Calculated properties

According to r2SCAN, a 2D sheet of MoO3 (+2% biaxial strain in its plane) has an average nearest-neighbour interatomic distance of 1.762 Å, a thickness d from the bottommost to the topmost atom of 6.156 Å, a shortest bond length from O to its first coordination sphere of 1.670 Å and a longest O–neighbour distance in the first coordination sphere of 1.964 Å.

At the PBE level, a 2D sheet of NiTe shows an average nearest-neighbour interatomic distance of 2.520 Å, a thickness d from the bottommost to the topmost atom of 3.568 Å, a lattice parameter along the a axis of 3.345 Å, a cell length b of 3.860 Å and a mean Ni-site bond distance (CN = 8) of 2.559 Å.

According to PBEsol, ZrTiO4 [Cm] (+3% biaxial strain in the (001) plane, other dimensions held) has an average nearest-neighbour interatomic distance of 1.914 Å, a shortest bond length from O to its first coordination sphere of 1.762 Å and a longest O–neighbour distance in the first coordination sphere of 2.425 Å.

According to PBE, Ga3AlN4 [P3m1] (-2.25% uniaxial strain along [0001], other dimensions held) has an average nearest-neighbour interatomic distance of 1.928 Å, a shortest bond length from Ga to its first coordination sphere of 1.945 Å and a longest Ga–neighbour distance in the first coordination sphere of 1.958 Å.